Task: estimate the r2SCAN meta-GGA result for the 10 O atoms (those within 4 Å of the defect) at an O vacancy (charge 0; the missing O was bonded to 1 In, 1 Ga and 1 Zn; nearest metals Ga at 1.7 Å, In at 1.8 Å, Zn at 1.9 Å, Ga at 3.7 Å and In at 4.0 Å) in amorphous InGaZnO_x (In/Ga/Zn molar ratio 1/2/1) (remark: not checked against measurements; a learned potential made the glass).
Answer: mean initial-state chemical shift in O 1s binding energy with respect to the same sites in the defect-free host 0.02 eV

Q: What does r2SCAN meta-GGA give for the 12 non-hydroxyl O atoms (those within 4 Å of the defect) at interstitial H (charge -1; as a hydroxyl; nearest metals Ga at 2.3 Å, Zn at 2.6 Å, Ga at 2.6 Å, In at 2.8 Å and Zn at 2.9 Å) in amorphous In-Ga-Zn oxide (In:Ga:Zn = 1:4:1) (remark: not checked against measurements; a learned potential made the glass; metals trap two of the electrons, and in HSE06 such forms are almost never as stable as charge +1; includes a lasting rearrangement of the glass; without the cell's charged background, about 0.2 eV higher per unit of positive charge)?
A: The mean initial-state chemical shift in O 1s binding energy with respect to the same sites in the defect-free host is -0.14 eV.

Task: estimate the r2SCAN meta-GGA result for the 13 O atoms (those within 4 Å of the defect) at an O vacancy (charge +2; the missing O was bonded to 2 Ga and 1 Zn; nearest metals Ga at 2.1 Å, Ga at 2.5 Å, Zn at 2.6 Å, Ga at 2.9 Å and Ga at 3.3 Å) in amorphous Ga-Zn-O with Ga:Zn = 5:1 (remark: not checked against measurements; a learned potential made the glass; includes a lasting rearrangement of the glass; without the cell's charged background, about 0.2 eV higher per unit of positive charge).
Answer: mean initial-state chemical shift in O 1s binding energy with respect to the same sites in the defect-free host 0.03 eV

Q: What does r2SCAN meta-GGA give for the 17 O atoms (those within 4 Å of the defect) at an O vacancy with one H 2.3 Å away (charge -1; as H on metal; the missing O was bonded to 3 In and 1 Ga; the metals nearest to the vacant site are Ga at 1.8 Å, In at 2.1 Å, In at 2.3 Å, In at 2.7 Å and Zn at 3.0 Å) in amorphous InGaZnO_x (In/Ga/Zn molar ratio 3/1/2) (remark: not checked against measurements; a learned potential made the glass; the structure isn't a minimum in HSE06; it may ionize in a larger cell; metals trap two of the electrons, and in HSE06 such forms are almost never as stable as charge +1; without the cell's charged background, about 0.2 eV higher per unit of positive charge)?
A: The mean initial-state chemical shift in O 1s binding energy with respect to the same sites in the defect-free host is -0.06 eV.

Q: What does r2SCAN meta-GGA give for the 16 O atoms (those within 4 Å of the defect) at an O vacancy (charge +2; the missing O was bonded to 2 In and 1 Ga; nearest metals In at 1.6 Å, Ga at 2.6 Å, In at 2.6 Å, Ga at 3.1 Å and Ga at 3.6 Å) in amorphous In-Ga-O with In:Ga = 1:2 (remark: not checked against measurements; a learned potential made the glass; includes a lasting rearrangement of the glass; without the cell's charged background, about 0.2 eV higher per unit of positive charge)?
A: The mean initial-state chemical shift in O 1s binding energy with respect to the same sites in the defect-free host is 0.20 eV.

Q: What does r2SCAN meta-GGA give for the 11 non-hydroxyl O atoms (those within 4 Å of the defect) at interstitial H (charge +1; as a hydroxyl; nearest metals Zn at 2.4 Å, In at 2.6 Å, In at 2.7 Å, In at 3.0 Å and In at 3.1 Å) in amorphous In-Zn-O with In:Zn = 5:1 (remark: not checked against measurements; a learned potential made the glass; without the cell's charged background, about 0.2 eV higher per unit of positive charge)?
A: The mean initial-state chemical shift in O 1s binding energy with respect to the same sites in the defect-free host is 0.15 eV.

Q: What does r2SCAN meta-GGA give for the 15 O atoms (those within 4 Å of the defect) at an O vacancy holding one H (charge +1; as H on metal; the missing O was bonded to 1 Ga and 3 Zn; nearest metals Zn at 2.0 Å, Zn at 2.2 Å, Ga at 2.3 Å, Zn at 2.7 Å and Zn at 3.3 Å) in amorphous InGaZnO_x (In/Ga/Zn molar ratio 2/1/2) (remark: not checked against measurements; a learned potential made the glass; without the cell's charged background, about 0.2 eV higher per unit of positive charge)?
A: The mean initial-state chemical shift in O 1s binding energy with respect to the same sites in the defect-free host is 0.16 eV.

Task: estimate the r2SCAN meta-GGA result for the 10 non-hydroxyl O atoms (those within 4 Å of the defect) at interstitial H (charge +1; as a hydroxyl; nearest metals Ga at 2.5 Å, In at 2.6 Å, In at 2.7 Å, Ga at 2.9 Å and Zn at 3.0 Å) in amorphous In-Ga-Zn oxide (In:Ga:Zn = 1:1:2) (remark: not checked against measurements; a learned potential made the glass; without the cell's charged background, about 0.2 eV higher per unit of positive charge).
Answer: mean initial-state chemical shift in O 1s binding energy with respect to the same sites in the defect-free host 0.10 eV

Task: estimate the r2SCAN meta-GGA result for the 102 O atoms in amorphous InGaZnO_x (In/Ga/Zn molar ratio 2/3/1) (defect-free, melt-quenched sample 7) (remark: not checked against measurements; a learned potential made the glass).
Answer: O 1s XPS binding energy shift from the all-O average (initial-state approximation, mean of the 3 sites bonded to 2 In and 1 Zn) -0.23 eV, O 1s XPS binding energy shift from the all-O average (initial-state approximation, mean of the 4 sites bonded to 3 In and 1 Zn) 0.13 eV, O 1s XPS binding energy shift from the all-O average (initial-state approximation, mean of the 24 sites bonded to 1 In and 2 Ga) 0.09 eV, mean O 1s core-level binding-energy shift for the 8 sites with 1 In, 2 Ga and 1 Zn nearest neighbors (initial state, relative to the mean of all O sites) 0.35 eV and mean O 1s core-level binding-energy shift for the 12 sites with 1 In, 1 Ga and 1 Zn nearest neighbors (initial state, relative to the mean of all O sites) -0.25 eV

Task: estimate the r2SCAN meta-GGA result for the 17 O atoms (those within 4 Å of the defect) at an O vacancy with one H 2.1 Å away (charge -1; as H on metal; the missing O was bonded to 2 In, 1 Ga and 1 Zn; the metals nearest to the vacant site are In at 1.3 Å, In at 2.1 Å, Ga at 2.3 Å, Zn at 2.7 Å and Ga at 3.4 Å) in melt-quenched amorphous InGaZnO4 (quench rate 3 K/ps) (remark: not checked against measurements; a learned potential made the glass; metals trap two of the electrons, and in HSE06 such forms are almost never as stable as charge +1; without the cell's charged background, about 0.2 eV higher per unit of positive charge).
Answer: mean initial-state chemical shift in O 1s binding energy with respect to the same sites in the defect-free host 0.09 eV

Q: What does r2SCAN meta-GGA give for the 10 O atoms (those within 4 Å of the defect) at an O vacancy (charge 0; the missing O was bonded to 2 In and 2 Zn; nearest metals Zn at 2.1 Å, Zn at 2.2 Å, In at 2.3 Å, In at 2.6 Å and Zn at 3.3 Å) in amorphous In-Zn-O with In:Zn = 1:2 (remark: not checked against measurements; a learned potential made the glass)?
A: The mean initial-state chemical shift in O 1s binding energy with respect to the same sites in the defect-free host is 0.03 eV.

Q: What does r2SCAN meta-GGA give for the 10 O atoms (those within 4 Å of the defect) at an O vacancy (charge +2; the missing O was bonded to 4 In; nearest metals In at 2.3 Å, In at 2.5 Å, In at 2.6 Å, In at 2.9 Å and In at 3.2 Å) in amorphous In-Ga-Zn oxide (In:Ga:Zn = 3:2:1) (remark: not checked against measurements; a learned potential made the glass; without the cell's charged background, about 0.2 eV higher per unit of positive charge)?
A: The mean initial-state chemical shift in O 1s binding energy with respect to the same sites in the defect-free host is 0.32 eV.

Q: What does r2SCAN meta-GGA give for the 10 non-hydroxyl O atoms (those within 4 Å of the defect) at interstitial H (charge -1; as a hydroxyl; nearest metals In at 2.7 Å, In at 2.8 Å, Zn at 2.9 Å, In at 3.2 Å and In at 3.3 Å) in amorphous InGaZnO_x (In/Ga/Zn molar ratio 10/1/1) (remark: not checked against measurements; a learned potential made the glass; it may ionize in a larger cell; metals trap two of the electrons, and in HSE06 such forms are almost never as stable as charge +1; without the cell's charged background, about 0.2 eV higher per unit of positive charge)?
A: The mean initial-state chemical shift in O 1s binding energy with respect to the same sites in the defect-free host is -0.08 eV.

Q: What does r2SCAN meta-GGA give for the 90 O atoms in amorphous In-Ga-Zn oxide (In:Ga:Zn = 5:1:6) (defect-free, quenched sample 5) (remark: not checked against measurements; a learned potential made the glass)?
A: The mean O 1s core-level binding-energy shift for the 11 sites with 1 In, 1 Ga and 2 Zn nearest neighbors (initial state, relative to the mean of all O sites) is 0.30 eV, the O 1s XPS binding energy shift from the all-O average (initial-state approximation, mean of the 3 sites bonded to 1 In and 2 Zn) is -0.39 eV, the O 1s XPS binding energy shift from the all-O average (initial-state approximation, mean of the 12 sites bonded to 1 In and 3 Zn) is -0.01 eV and the average initial-state O 1s binding energy shift of the 3 atoms coordinated by 4 Zn, relative to the average over all O atoms is 0.20 eV.

Task: estimate the r2SCAN meta-GGA result for the 11 O atoms (those within 4 Å of the defect) at interstitial H (charge -1; as H on metal; nearest metals In at 1.8 Å, Ga at 2.5 Å, Ga at 2.7 Å, Ga at 2.9 Å and Ga at 3.0 Å) in amorphous In-Ga oxide (In:Ga = 1:5) (remark: not checked against measurements; a learned potential made the glass; usually not the lowest form at this charge; without the cell's charged background, about 0.2 eV higher per unit of positive charge).
Answer: mean initial-state chemical shift in O 1s binding energy with respect to the same sites in the defect-free host -0.13 eV

Task: estimate the r2SCAN meta-GGA result for the 10 O atoms (those within 4 Å of the defect) at an O vacancy holding one H (charge +1; as H on metal; the missing O was bonded to 1 Ga and 2 Zn; nearest metals Ga at 1.8 Å, Zn at 1.9 Å, Zn at 2.4 Å, Zn at 3.3 Å and Zn at 3.4 Å) in amorphous Ga-Zn-O with Ga:Zn = 1:2 (remark: not checked against measurements; a learned potential made the glass; without the cell's charged background, about 0.2 eV higher per unit of positive charge).
Answer: mean initial-state chemical shift in O 1s binding energy with respect to the same sites in the defect-free host 0.24 eV

Task: estimate the r2SCAN meta-GGA result for the 13 O atoms (those within 4 Å of the defect) at an O vacancy (charge 0; the missing O was bonded to 1 In and 2 Zn; nearest metals Zn at 1.7 Å, In at 1.8 Å, Zn at 2.4 Å, In at 3.5 Å and In at 3.5 Å) in amorphous In-Zn oxide (In:Zn = 2:1) (remark: not checked against measurements; a learned potential made the glass; includes a lasting rearrangement of the glass).
Answer: mean initial-state chemical shift in O 1s binding energy with respect to the same sites in the defect-free host 0.06 eV